{"formula": "the reaction Ir(acac)3* → Ir(CH3C(O)CC(CH3)O)(acac)2* + H* on Ir(111) precovered with 23.6 B per nm²", "case": "1.61 nm² cell, acac: acetylacetonate", "xc": "RPBE//rev-vdW-DF2", "remark": "the search may have missed a lower arrangement of the layer; the clean surface's cell may differ in width", "transition-state destabilisation relative to the clean surface, both energies referenced to the gas (positive = less stable) [eV]": -0.84}
{"formula": "gas-phase dissociative ionization e⁻ + AlH(nPr) → AlH + nPr⁺ (rearranged) + 2 e⁻", "xc": "PBE0-D3(BJ)//ωB97X-D3(BJ)", "remark": "not checked against measurements", "0 K thermochemical limit for the reaction [eV]": 9.04}
{"formula": "Al3Sc (scandium trialuminide)", "sg": "Pm-3m, No. 221", "case": "Ag replacing Al, Δμi ≤ 0 and vacancy E_f ≥ 0 as the only bounds on the rich limits, no limits from other compounds", "xc": "optB86b-vdW on r²SCAN geometries", "remark": "not checked against measurements", "Ag impurity formation energy in the Al-rich limit, referenced to bulk Ag [eV]": 0.07, "Ag impurity formation energy in the Sc-rich limit, referenced to bulk Ag [eV]": -0.57}
{"formula": "reaction Ru(chd)(CO)2* → Ru(CO)2* + chd* on Ru(10-15)", "case": "chd: 1,3-cyclohexadiene", "xc": "RPBE//rev-vdW-DF2", "remark": "this method puts whole depositions too far uphill", "ΔE of reaction with adsorbates at infinite separation [eV]": -0.54}